Computed values

With r2SCAN on HSE06 geometries, we obtain for a defect pair of a P substitutional on Si and a Hf substitutional on Si (P$_{\mathrm{Si}}$–Hf$_{\mathrm{Si}}$) in alpha-quartz SiO$_{2}$ (charge 0, spin 1/2, about C1 symmetry, nucleus: O with 1 P at 1.60 Å and 1 Si at 1.64 Å, 1.6 Å from the atom with the most spin) (remark: this charge is never the stable one; in a test radical the isotropic part was over 25% off the all-electron value) a Fermi contact hyperfine coupling a$_{iso}$ of ¹⁷O of -46.7 MHz and an A$_{dip}$(¹⁷O) (A∥ = A$_{iso}$ + 2A_dip) of -5.51 MHz.
With HSE06 ΔSCF on r2SCAN+rVV10 geometries, we obtain for a C atom (in C11H19O2; bonded to 4 C; one of 2 alike) of reacted 2,2,6,6-tetramethyl-3,5-heptanedione (enol) (split into C11H19O2 (on Hf) and H (on O)) on HfO$_{2}$($\bar{1}$11) (monoclinic, hydroxylated, 2.3 terminal OH nm⁻² + 2.3 bridging OH nm⁻²) (coverage 0.57 per nm²) (remark: not checked against measurements; other products may be lower) a core-level C 1s binding-energy shift (relative to C bonded to 4 C in gaseous Hthd, a mean over 2 such atoms) of -0.29 eV.